DFT-PBEsol predicts that a cluster of 4 Sn atoms on the bare TiC(100) surface (lowest-energy isomer identified, without surface reaction) (remark: the same calculation in r2SCAN+rVV10 missed its lab check; the program warned about an electronic state) has a mean adsorption energy per atom relative to free atoms (positive = exothermic) of 4.02 eV. r²SCAN on r²SCAN+rVV10 geometries gives a C atom (bonded to 3 H and Pt; C-Pt 2.06 Å; one of 2 alike) of intact adsorbed Pt(MeCp)Me3 on bare GaAs(110) surface (adsorbed at an areal density of 0.74/nm²) (remark: partly dissociated, with a bond stretched by over 18%; a charge-transfer final state, so the main line may lie higher) a final-state Bader charge of C, including the core-hole charge of -1.05 e and a number of electrons gained by the adsorbate on core-hole formation from Bader analysis, which overestimates the charge transfer of 0.43. DFT (r2SCAN) predicts that (V_O + H) near the interface of polar-oriented GaN with overlying SiO2 (a-SiO2/GaN(0001) Ga-face, interface 1, 2.5 Å into the a-SiO2) (remark: one site in one model; shallow levels aren't counted; the passivant doesn't stay bonded at the defect; the defect moves or rebonds away from this site) has a lowest-energy charge state with the Fermi level at the GaN valence band edge of 3 e and a thermodynamically stable charge state at EF = E_CBM in GaN of -1 e. r²SCAN-D4/SMD//B3LYP-D4 with 12 explicit outer waters predicts that the aqueous equilibrium [Ce(H2O)9]⁴⁺ + C5H7O2⁻ ⇌ [Ce(C5H7O2)(H2O)6]³⁺ + 3 H2O (ligand, in any protonation state: acetylacetonate) (remark: the same calculation in ωB97M-V/SMD missed its lab check; the method's mean absolute error on like measurements is 2.9 log units) has a lg K for complex formation at 25 °C of 16.3.